Simulation summary

crystal & symmetry & functional & result \\
\hline
Zn$_3$Tb$_2$Ca & P4/mmm, no. 123 & r2SCAN+rVV10 & formation energy -0.3 eV per atom \\
CaGaO$_4$B & Ccc2, no. 37 & r2SCAN meta-GGA & flatness of the equilibrium shape 1.7; share of the equilibrium shape on its main form of face 45 %; mean surface energy of the equilibrium shape 0.68 J/m²; formation energy of a 5 nm particle -2.621 eV per atom \\